Calculated properties

compound, space group, system, method, remark, result
monoclinic SnGa2ZnN4, No. 7, vacancy on the N sublattice (VN), a hydrogen-like model (on r2SCAN's band mass), a hydrogen-like estimate, donor level below the CBM (DD-RSH-CAM) 0.02 eV; depth of the deepest CTL from the closest band edge (DD-RSH-CAM functional) 0.02 eV
wurtzite beryllium telluride, -, H interstitial defect (H_i), the study of a defect in DD-RSH-CAM (with r2SCAN's lattice and size correction), -, "donor level below the CBM (DD-RSH-CAM) 2.31 eV; DD-RSH-CAM acceptor transition level of the defect relative to the valence band maximum 0.84 eV; depth of the deepest CTL from the closest band edge (DD-RSH-CAM functional) 0.84 eV; H⁺ interstitial formation energy for E_F at the top of the valence band (DD-RSH-CAM, chemical potential set by H2 gas) 1.53 eV"
Li4Cd2SnGeO8, Pm, interstitial H, the study of a defect in DD-RSH-CAM (with r2SCAN's lattice and size correction), -, "donor level below the CBM (DD-RSH-CAM) 0.28 eV; DD-RSH-CAM acceptor transition level of the defect relative to the valence band maximum 5.18 eV; depth of the deepest CTL from the closest band edge (DD-RSH-CAM functional) 0.28 eV; H⁺ interstitial formation energy for E_F at the top of the valence band (DD-RSH-CAM, chemical potential set by H2 gas) -3.49 eV"
In2AlAs3, Cmc21, interstitial H, the study of a defect in DD-RSH-CAM (with r2SCAN+rVV10's lattice and size correction), -, "donor level below the CBM (DD-RSH-CAM) 0.39 eV; DD-RSH-CAM acceptor transition level of the defect relative to the valence band maximum 1.01 eV; depth of the deepest CTL from the closest band edge (DD-RSH-CAM functional) 0.39 eV; H⁺ interstitial formation energy for E_F at the top of the valence band (DD-RSH-CAM, chemical potential set by H2 gas) 1.04 eV"
orthorhombic CuAgBaTe2, No. 62, H interstitial defect (H_i), the study of a defect in DD-RSH-CAM (with r2SCAN's lattice and size correction), -, "donor level below the CBM (DD-RSH-CAM) 1.12 eV; DD-RSH-CAM acceptor transition level of the defect relative to the valence band maximum 0.70 eV; depth of the deepest CTL from the closest band edge (DD-RSH-CAM functional) 0.70 eV; H⁺ interstitial formation energy for E_F at the top of the valence band (DD-RSH-CAM, chemical potential set by H2 gas) 1.49 eV"
SrNdGaO4, Aem2, Hf on Ga's site, the study of a defect in DD-RSH-CAM (with r2SCAN's lattice and size correction), 4f levels left out, donor level below the CBM (DD-RSH-CAM) 0.70 eV; depth of the deepest CTL from the closest band edge (DD-RSH-CAM functional) 0.70 eV
monoclinic SnAl2CdN4, No. 7, vacancy on the N sublattice (VN), a hydrogen-like model (on r2SCAN+rVV10's band mass), a hydrogen-like estimate, donor level below the CBM (DD-RSH-CAM) 0.03 eV
trigonal Si2AsPCl2, No. 143, S-for-Cl substitution (SCl), the study of a defect in DD-RSH-CAM (with r2SCAN+rVV10's lattice and size correction), -, donor level below the CBM (DD-RSH-CAM) 2.63 eV; DD-RSH-CAM acceptor transition level of the defect relative to the valence band maximum 2.17 eV; depth of the deepest CTL from the closest band edge (DD-RSH-CAM functional) 2.09 eV
triclinic W3Mg3La4O18, No. 2, Cd-for-La substitution (CdLa), the study of a defect in DD-RSH-CAM (with r2SCAN's lattice and size correction), -, donor level below the CBM (DD-RSH-CAM) 3.60 eV; DD-RSH-CAM acceptor transition level of the defect relative to the valence band maximum 2.33 eV; depth of the deepest CTL from the closest band edge (DD-RSH-CAM functional) 2.33 eV
tetragonal Cd2K2AsI3, No. 115, vacancy on the I sublattice (VI), the study of a defect in DD-RSH-CAM (on r2SCAN+rVV10's structures), -, donor level below the CBM (DD-RSH-CAM) 0.80 eV; DD-RSH-CAM acceptor transition level of the defect relative to the valence band maximum 1.75 eV; DD-RSH-CAM energy separation between the deepest anion vacancy level and the nearer band edge 0.80 eV